3R-CuAlO2, +3% equibiaxial strain in (10-10)
functional: HSE06+BSE
E_opt (first bright exciton): 3.520 eV
589 nm refractive index with excitonic contributions included: 2.469